First-principles data

## 4H-SiC, (S_C + S_C) complex, 4H polytype, charge 0, Cs symmetry, atom: the defect's S, with 4 Si as neighbours
r2SCAN meta-GGA results
on-site force constant along the stiffest axis (all other atoms fixed): 19.7 eV/Å²
on-site force constant along the intermediate principal axis (all other atoms fixed): 18.6 eV/Å²
on-site IFC (softest axis, other atoms fixed): 15.6 eV/Å²

## wurtzite ZnO (space group P6_3mc), (Al_Zn + Mg_Zn) complex, charge +1, Cs symmetry, atom: the defect's Al, with 4 O as neighbours
r2SCAN meta-GGA results
on-site force constant along the stiffest axis (all other atoms fixed): 25.5 eV/Å²
on-site force constant along the intermediate principal axis (all other atoms fixed): 25.3 eV/Å²
on-site IFC (softest axis, other atoms fixed): 23.9 eV/Å²

## zinc-blende SiGe, (Ga_Si + P_Ge) complex, an ordered alloy, charge 0, C3v symmetry, atom: the defect's P, with 3 Si and 1 Ga as neighbours
r2SCAN meta-GGA results
on-site force constant along the stiffest axis (all other atoms fixed): 12.3 eV/Å²
on-site force constant along the intermediate principal axis (all other atoms fixed): 12.3 eV/Å²
on-site IFC (softest axis, other atoms fixed): 11.0 eV/Å²

## h-BN (space group P63/mmc), C on N's site next to Mg on B's site, at the measured lattice, charge 0, C1 symmetry, atom: the defect's C, with 2 B and 1 Mg as neighbours
r2SCAN meta-GGA results
on-site force constant along the stiffest axis (all other atoms fixed): 55.0 eV/Å²
on-site force constant along the intermediate principal axis (all other atoms fixed): 17.3 eV/Å²
on-site IFC (softest axis, other atoms fixed): 4.30 eV/Å²

## ferroelectric orthorhombic HfO2, (La_Hf + N_O) complex, charge 0, at a 4-fold site of O, C1 symmetry, atom: the defect's N, with 1 O, 3 Hf and 1 La as neighbours
r2SCAN meta-GGA results
remark: the structure may be metastable in r2SCAN
on-site force constant along the stiffest axis (all other atoms fixed): 25.7 eV/Å²
on-site force constant along the intermediate principal axis (all other atoms fixed): 20.1 eV/Å²
on-site IFC (softest axis, other atoms fixed): 10.1 eV/Å²

## zinc-blende GaP (space group F-43m), (Mg_Ga + N_P) complex, charge -1, C3v symmetry, atom: the defect's Mg, with 1 N and 3 P as neighbours
r2SCAN meta-GGA results
on-site force constant along the stiffest axis (all other atoms fixed): 9.01 eV/Å²
on-site force constant along the intermediate principal axis (all other atoms fixed): 6.78 eV/Å²
on-site IFC (softest axis, other atoms fixed): 6.75 eV/Å²

## rutile GeO2 (space group P4_2/mnm), (Si_Ge + H_i) complex, charge +1, Cs symmetry, atom: the defect's Si, with 6 O as neighbours
r2SCAN meta-GGA results
on-site force constant along the stiffest axis (all other atoms fixed): 33.2 eV/Å²
on-site force constant along the intermediate principal axis (all other atoms fixed): 25.3 eV/Å²
on-site IFC (softest axis, other atoms fixed): 24.5 eV/Å²

## bromellite (BeO), (B_Be + H_i) complex, charge -4, C1 symmetry, atom: the defect's H, with 1 B as neighbours
r2SCAN meta-GGA results
remark: the structure may be metastable in r2SCAN
on-site force constant along the stiffest axis (all other atoms fixed): 28.8 eV/Å²
on-site force constant along the intermediate principal axis (all other atoms fixed): 4.95 eV/Å²
on-site IFC (softest axis, other atoms fixed): 2.55 eV/Å²
H − D isotopic difference in harmonic zero-point vibrational energy (ZPVE): 84 meV

## 2H-WSe2, (Ta_W + H_i) complex, 2H polytype, at the measured lattice, charge 0, C2v symmetry, atom: the defect's H, with 2 W and 1 Ta as neighbours
r2SCAN meta-GGA results
on-site force constant along the stiffest axis (all other atoms fixed): 7.34 eV/Å²
on-site force constant along the intermediate principal axis (all other atoms fixed): 6.90 eV/Å²
on-site IFC (softest axis, other atoms fixed): 2.46 eV/Å²
H − D isotopic difference in harmonic zero-point vibrational energy (ZPVE): 65 meV

## beta-Ga2O3, (Be_Ga + Ge_Ga) complex, charge +1, at a 4-fold site of Ga, C1 symmetry, atom: the defect's Be, with 4 O as neighbours
r2SCAN meta-GGA results
on-site force constant along the stiffest axis (all other atoms fixed): 14.7 eV/Å²
on-site force constant along the intermediate principal axis (all other atoms fixed): 12.2 eV/Å²
on-site IFC (softest axis, other atoms fixed): 4.98 eV/Å²

## cubic MgO (space group Fm-3m), (Ga_Mg + N_O) complex, charge 0, C4v symmetry, atom: the defect's N, with 1 Ga and 5 Mg as neighbours
r2SCAN meta-GGA results
on-site force constant along the stiffest axis (all other atoms fixed): 22.5 eV/Å²
on-site force constant along the intermediate principal axis (all other atoms fixed): 17.5 eV/Å²
on-site IFC (softest axis, other atoms fixed): 17.4 eV/Å²

## β-Si3N4 (space group P63/m), Al on Si's site next to a vacancy of N, charge -1, Cs symmetry, atom: the defect's Al, with 3 N as neighbours
r2SCAN meta-GGA results
on-site force constant along the stiffest axis (all other atoms fixed): 22.6 eV/Å²
on-site force constant along the intermediate principal axis (all other atoms fixed): 16.9 eV/Å²
on-site IFC (softest axis, other atoms fixed): 11.9 eV/Å²

## zinc-blende ZnS (space group F-43m), interstitial H, charge -1, C2v symmetry, atom: the defect's H, with 2 Zn as neighbours
r2SCAN meta-GGA results
on-site force constant along the stiffest axis (all other atoms fixed): 6.03 eV/Å²
on-site force constant along the intermediate principal axis (all other atoms fixed): 4.27 eV/Å²
on-site IFC (softest axis, other atoms fixed): 2.47 eV/Å²
H − D isotopic difference in harmonic zero-point vibrational energy (ZPVE): 57 meV

## 2H-AlN, (Be_Al + Ge_Al) complex, charge +1, C1 symmetry, atom: the defect's Be, with 3 N as neighbours
r2SCAN meta-GGA results
on-site force constant along the stiffest axis (all other atoms fixed): 15.0 eV/Å²
on-site force constant along the intermediate principal axis (all other atoms fixed): 12.0 eV/Å²
on-site IFC (softest axis, other atoms fixed): 6.54 eV/Å²

## cubic Sc2O3, (Mg_Sc + H_i) complex, charge 0, C1 symmetry, atom: the defect's Mg, with 1 H and 6 O as neighbours
r2SCAN meta-GGA results
on-site force constant along the stiffest axis (all other atoms fixed): 11.3 eV/Å²
on-site force constant along the intermediate principal axis (all other atoms fixed): 9.92 eV/Å²
on-site IFC (softest axis, other atoms fixed): 8.50 eV/Å²

## bixbyite Y2O3, (N_O + N_O) complex, charge +2, C2 symmetry, atom: the other of the defect's two N, with 1 N and 3 Y as neighbours
r2SCAN meta-GGA results
on-site force constant along the stiffest axis (all other atoms fixed): 54.5 eV/Å²
on-site force constant along the intermediate principal axis (all other atoms fixed): 7.94 eV/Å²
on-site IFC (softest axis, other atoms fixed): 2.96 eV/Å²

## c-BAs, (C_As + H_i) complex, charge 0, C3v symmetry, atom: the defect's H, with 1 C and 1 B as neighbours
r2SCAN meta-GGA results
on-site force constant along the stiffest axis (all other atoms fixed): 12.4 eV/Å²
on-site force constant along the intermediate principal axis (all other atoms fixed): 2.20 eV/Å²
on-site IFC (softest axis, other atoms fixed): 2.18 eV/Å²
H − D isotopic difference in harmonic zero-point vibrational energy (ZPVE): 60 meV

## zinc-blende InP (space group F-43m), (Mg_In + Si_In) complex, charge 0, Cs symmetry, atom: the defect's Si, with 4 P as neighbours
r2SCAN meta-GGA results
remark: further local modes may be missing
on-site force constant along the stiffest axis (all other atoms fixed): 12.8 eV/Å²
on-site force constant along the intermediate principal axis (all other atoms fixed): 11.7 eV/Å²
on-site IFC (softest axis, other atoms fixed): 11.5 eV/Å²

## monoclinic ZrO2 (space group P2_1/c), point defect Mg_Zr, charge 0, C1 symmetry, atom: the defect's Mg, with 7 O as neighbours
r2SCAN meta-GGA results
on-site force constant along the stiffest axis (all other atoms fixed): 12.9 eV/Å²
on-site force constant along the intermediate principal axis (all other atoms fixed): 6.45 eV/Å²
on-site IFC (softest axis, other atoms fixed): 5.93 eV/Å²

## hexagonal La2O3 (space group P-3m1), point defect Si_La, charge +1, nearly C3v symmetry, atom: the defect's Si, with 4 O as neighbours
r2SCAN meta-GGA results
on-site force constant along the stiffest axis (all other atoms fixed): 43.2 eV/Å²
on-site force constant along the intermediate principal axis (all other atoms fixed): 42.7 eV/Å²
on-site IFC (softest axis, other atoms fixed): 33.9 eV/Å²

## tetragonal HfSiO4 (space group I4_1/amd), (B_Si + P_Si) complex, charge 0, Cs symmetry, atom: the defect's B, with 4 O as neighbours
r2SCAN meta-GGA results
on-site force constant along the stiffest axis (all other atoms fixed): 25.5 eV/Å²
on-site force constant along the intermediate principal axis (all other atoms fixed): 20.7 eV/Å²
on-site IFC (softest axis, other atoms fixed): 20.6 eV/Å²

## bixbyite In2O3 (space group Ia-3), point defect Be_In, charge -1, C1 symmetry, atom: the defect's Be, with 3 O as neighbours
r2SCAN meta-GGA results
on-site force constant along the stiffest axis (all other atoms fixed): 15.6 eV/Å²
on-site force constant along the intermediate principal axis (all other atoms fixed): 13.3 eV/Å²
on-site IFC (softest axis, other atoms fixed): 7.33 eV/Å²

## tetragonal SrTiO3 (space group I4/mcm), (V_O + H_i) complex, charge +1, Cs but nearly C2v symmetry, atom: the defect's H, with 2 Ti and 2 Sr as neighbours
r2SCAN meta-GGA results
remark: the perfect host has unstable modes in r2SCAN; the H fills the vacancy
on-site force constant along the stiffest axis (all other atoms fixed): 5.71 eV/Å²
on-site force constant along the intermediate principal axis (all other atoms fixed): 2.69 eV/Å²
on-site IFC (softest axis, other atoms fixed): 2.65 eV/Å²
H − D isotopic difference in harmonic zero-point vibrational energy (ZPVE): 53 meV

## zinc-blende GaSb, (Be_Ga + Te_Sb) complex, charge 0, C3v symmetry, atom: the defect's Be, with 3 Sb and 1 Te as neighbours
r2SCAN meta-GGA results
on-site force constant along the stiffest axis (all other atoms fixed): 6.30 eV/Å²
on-site force constant along the intermediate principal axis (all other atoms fixed): 6.28 eV/Å²
on-site IFC (softest axis, other atoms fixed): 4.15 eV/Å²